Formula; Space group; Case; Functional; Remark; Result; experiment
(112̄0)-oriented ordered SnS₀.₅Te₀.₅ surface; R3̄m; 6.4 Å thick; PW91; -; E_vac − EF 4.3 eV; -
(010)-oriented In₂YN₃ surface; Immm; 4.8 Å thick; PBE+rVV10L; -; ionisation energy 4.1 eV; -
alpha-silicon nitride; P31c; C dopant on a N site (C_N) (site 1 of 4), site fraction 1/16; PET-OMat-S (machine-learned potential); -; energy of substitution 3.4 eV; -
Si₆BiGe₅; P1; closely spaced dopants; DFT (PBEsol); -; "cell parameter a 5.336 Å; b lattice parameter 7.679 Å; lattice parameter c 14.92 Å; d_min(Bi–Bi) 3.943 Å"; -
Ge2Sc2SeTe4; Cm; Pb substituting for Sc (next to 2 Se and 4 Te), 1 in 8; DFT (r2SCAN); -; "cell parameter a 13.44 Å; b lattice parameter 5.812 Å; lattice parameter c 9.498 Å; average distance from the impurity site to the 6 nearest atoms 3.141 Å; volume change per atom 2.615 %"; -
(112̄0)-oriented SnZnCTe surface; R3m; 3.8 Å thick; DFT (PBEsol); -; "nearest-neighbor distance averaged over all atoms 2.130 Å; film thickness measured between the outermost atomic centers 2.863 Å; minimum interatomic distance 1.948 Å"; -
Nb₂WTa₅C₆; Pm; -; PET-OMat-S (machine-learned potential); -; bulk elastic modulus 268 GPa; -
RhNiAl2; P4/mmm; (110) surface, 8.4 Å film; DFT (PBEsol); doubtful: it includes the strain energy of another functional's geometry; surface energy σ 1.9 J/m2; -
(112̄0)-oriented ordered MgCl₁.₅Br₀.₅ surface; P6̄m2; 8.6 Å thick; PBE+D3(BJ); doubtful: it includes the strain energy of another functional's geometry; surface energy σ 0.1 J/m2; -
ZnCdSeTe; P3m1; -; PET-OMAD-S+D3(BJ) (machine-learned potential); -; highest Gamma-point phonon wavenumber of the calculated cell 204.9 1/cm; -
silver (Ag); -; film, in (111) orientation,, about 12 Å thick, with copper in place of the outermost silver; revPBE; -; electronic DOS in a window of about ±0.2 eV centered on the Fermi energy 0.308 states/eV per atom; -
Hf₄Si₄P₂ICl; I4mm; -; DFT (PBEsol); -; heat of formation -0.8 eV per atom; -
orthorhombic lead(II) oxide; -; Sb dopant on a Pb site (Sb_Pb), site fraction 1/16; DFT (LDA); doubtful: it includes the strain energy of another functional's geometry; energy of substitution 0.5 eV; -
AgAu₄; Immm; -; DFT (PBE); -; "cell parameter a 2.911 Å; b lattice parameter 4.176 Å; lattice parameter c 14.70 Å; calculated density 16.64 g cm⁻³; nearest-neighbor distance averaged over all atoms 2.911 Å; minimum interatomic distance 2.911 Å"; -
bismuth oxyselenide (Bi₂O₂Se); I4/mmm; -; optB88-vdW; -; theoretical direct gap Eg,dir 1.502 eV; -
SnGe₂Si₃N₈; Pm; Al dopant on a Si site (Al_Si) (site 2 of 3), site fraction 1/9; MACE-MPA-0+D3(BJ) (machine-learned potential); -; energy of substitution 0.1 eV; -
(100)-oriented ordered Zr₀.₈Ti₀.₂C surface; C2/m; 19.0 Å thick; DFT (PBE); -; "nearest-neighbor distance averaged over all atoms 2.227 Å; film thickness measured between the outermost atomic centers 17.70 Å; minimum interatomic distance 1.993 Å"; -
WMoS2Se2; Cm; sheet, 1 layer; optB88-vdW; -; hole effective mass (harmonic mean over directions) 0.520 m₀; -
PtWS₃Te; P3m1; -; rev-vdW-DF2; -; "cell parameter a 3.388 Å; lattice parameter c 12.37 Å"; -
1T-titanium disulfide; -; neutral S self-interstitial (Sᵢ), +1.5% biaxial strain in the (0001) plane, 27-atom supercell; PBE+D3(BJ); doubtful: the average over energy may be far from the value at the Fermi level itself, and can even change the other way; electronic DOS in a window of about ±0.4 eV centered on the Fermi energy 0.211 states/eV per atom; -
corundum-type In2O3; R-3c; (0001) surface, 7.3 Å film; HSE06@PBE; -; ionisation energy 7.9 eV; In2O3 (Ia-3): ionisation energy = 8.15 eV
(101̄0)-oriented 2H-silicon surface; -; 16.7 Å layer with hydrogen surface passivation; PBE0@PBE; doubtful: differences from other cells or methods may come from unequal k-meshes, smearings or other settings; ionisation energy 5.2 eV; -
MoPt2-type VPt2; Immm; (010) surface, 9.4 Å film; DFT (PBE); doubtful: it includes the strain energy of another functional's geometry; surface energy σ 2.9 J/m2; -
MoSeTe; -; Br dopant on a Te site (Br_Te) (site 1 of 2) in a sheet, doped with 12.5% bromine; DFT (PBEsol); doubtful; E_vac − EF 4.7 eV; -
hafnium oxide (HfO₂); P4₂/nmc; (100) surface, 9.0 Å thick; DFT (PBEsol); -; electron affinity χ 1.9 eV; HfO2 (phase not stated): electron affinity = 2.7 eV
tin dioxide (SnO₂); -; film, in (001) orientation,, about 8 Å thick, with germanium in place of the outermost tin; DFT (PBE); -; "nearest-neighbor distance averaged over all atoms 1.915 Å; out-of-plane distance between the outermost atoms 6.554 Å; substituent–host nearest-neighbor distance in the film 1.807 Å"; -
orthorhombic MnCoSi; Pnma; (010) surface, 3.6 Å film; DFT (LDA); -; "electronic DOS in a window of about ±0.2 eV centered on the Fermi energy 0.883 states/eV per atom; spin polarisation of the electronic states near the Fermi level -5.60 %; largest atomic spin magnetic moment 3.206 Bohr magnetons"; -
AlCu₄; R3̄m; -; DFT (PBEsol); -; "cell parameter a 2.620 Å; lattice parameter c 30.57 Å; calculated density 7.709 g cm⁻³; nearest-neighbor distance averaged over all atoms 2.526 Å; minimum interatomic distance 2.510 Å"; -
KCsH₂F₄; I422; -; DFT (LDA); doubtful: the cell and its end members may not have kept one structure; formation energy referenced to the I4/mcm phases of KHF₂ and CsHF₂ 32.17 meV/atom; -
face-centered cubic ruthenium; -; -; DFT (r2SCAN); -; "electronic DOS in a window of about ±0.2 eV centered on the Fermi energy 1.036 states/eV per atom; avg. Fermi velocity vF 7.105 10⁵ m/s"; -
lithium hexafluorohafnate (Li₂HfF₆); P3̄1m; (101̄0) surface, 8.6 Å thick; DFT (r2SCAN); -; theoretical direct gap Eg,dir 8.448 eV; -
ordered Sb₂S₁.₅Se₁.₅; P2/m; freestanding sheet, 3-layer slab; PBE+D3(BJ); doubtful: the gap is so narrow that the bands may be inverted; me* 0.14 m₀; -